First-principles data

revPBE gives NaLi5Sb2 in #156 (remark: doubtful: it includes the strain energy of another functional's geometry) an energy of mixing from Na3Sb and Li3Sb in the P63/mmc structure of 16.79 meV/atom.